Computed values

crystal	symmetry	theory	calculated direct band gap [eV]
Li3BP2O8	P-1	DFT-r2SCAN	7.09
rhombohedral zinc hexafluorogermanate (ZnGeF6)	R-3	DFT-r2SCAN	5.52